OsMgSe4 in Pna2_1; DFT-r2SCAN; mass density 7.36 g/cm³; energy above the lowest-energy combination of other phases 97 meV atom⁻¹; cohesive energy 3.86 eV/atom
LaSrO2 in I4_1/amd; DFT-r2SCAN; incompressibility 114 GPa
AlCdSbSe in Pmn2_1; r²SCAN+rVV10; shear modulus G 22 GPa; tensile modulus 59 GPa
AuAg2Na3S3 in Fddd; r²SCANh; theoretical band gap 3.07 eV
Ni8AlGe3 in Pm, (101) surface, no spin; DFT-r2SCAN; surface formation energy 1.86 J m-2
Hf3NdS6 in Cmcm; r²SCAN+rVV10, for the best-conducting or the mean polarisation; lowest plasmon energy (best-conducting or mean polarization) 1.81 eV
IrSn3F3 in R-3c, reaction: uptake_O2; the RPA on a reaction (on r²SCAN's orbitals); exothermicity of O2 uptake (RPA) 5.28 eV per molecule
CaScO4B in Pnma; DFT-r2SCAN; mass density 3.29 g/cm³; energy above the lowest-energy combination of other phases -11 meV atom⁻¹; cohesive energy 6.72 eV/atom
SnNb2O6 in C2/c; DFT-r2SCAN; theoretical Kane energy parameter of the lowest vertical band-to-band transition 0.32 eV
SnBeLi2Te4(111) surface in Pm; r²SCAN+rVV10 (remark: perhaps lowered by a distortion); surface formation energy 0.38 J m-2
BaPd4Sb4 in I4/m; DFT-r2SCAN; mass density 8.52 g/cm³; energy above the lowest-energy combination of other phases 99 meV atom⁻¹; cohesive energy 3.75 eV/atom; D(EF) 0.46 per eV per atom
B3N3H2 in Pmmn; r²SCAN+rVV10; atomic volume 9.0 Å³ per atom
Sn3Sc2TeO12 in Cmmm, temperature: 300; DFT-r2SCAN; lattice contribution to the thermal conductivity at room temperature, maximized over direction (Boltzmann equation, r2SCAN functional) 26.45 W/m·K; average lattice thermal conductivity κL at room temperature without isotope scattering (Boltzmann transport equation, r2SCAN) 23.13 W/m·K; four-phonon contribution to the total scattering rate of heat-carrying phonons at room temperature (BTE, r2SCAN) 2.9 %; phonon mean free path at 50% cumulative lattice thermal conductivity at room temperature (BTE, r2SCAN) 90.3 nm; κ_lat along the a axis at room temperature from the phonon Boltzmann equation in r2SCAN 23.29 W/m·K; r2SCAN lattice thermal conductivity κL in the b direction at room temperature from the phonon Boltzmann equation 17.82 W/m·K
MgO in Fm-3m, temperature: 300; Boltzmann equation in PET-OMat, on a structure that the potential relaxed and DFT didn't; wave-like tunneling fraction of κL at room temperature from the Boltzmann transport equation with a machine learning potential 0.60 %; Γ_4ph/Γ_total of heat-carrying modes (300 K, BTE, ML potential) 12.3 %; phonon MFP at 50% of cumulative κL at room temperature from the Boltzmann transport equation with an MLIP 33.2 nm; κ_lat (a axis, 300 K, MLIP-BTE) 44.60 W/m·K; bb component of the lattice thermal conductivity tensor at room temperature (BTE with MLIP force constants) 44.60 W/m·K; lattice thermal conductivity κL in the c direction at room temperature from the phonon BTE with a machine learning interatomic potential 44.60 W/m·K [experiment: thermal conductivity 36 W/(m K) (cubic), thermal conductivity 38 W/(m K) (polycrystal, 311 K, spectroscopically pure)]
WCs2OF6 in Cm; DFT-HSE06; net magnetization 0.00 μB/atom
NiBi2O6 in Pbcn; DFT-r2SCAN; shear modulus G 65 GPa; tensile modulus 170 GPa
BaCaGa4 in P6/mmm; DFT-r2SCAN; shear modulus G 33 GPa; tensile modulus 79 GPa
CrB2 in P6_3/mmc; DFT-r2SCAN (remark: the magnetic order is undecided); net magnetization 0.00 μB/atom
Be2NbC2(01-11) surface in P-3m1; DFT-r2SCAN; workfunction 3.50 eV
AuCdTb11Ge11O42 in P-3m1; DFT-r2SCAN; formation energy per atom -2.65 eV/atom
Ni2CoSi6(010) surface in C2/c, ISPIN = 1; DFT-PBEsol; surface formation energy 1.66 J m-2
Ir3Ge2Te in P21/c; r²SCAN+rVV10; mass density 13.86 g/cm³; energy above the lowest-energy combination of other phases 103 meV atom⁻¹; cohesive energy 5.77 eV/atom
AgLi2(21-30) surface in P6/mmm; DFT-PBEsol; workfunction 3.19 eV
CsRbHfWO9B2 in Pna2_1; DFT-HSE06; theoretical Eg (direct) 3.95 eV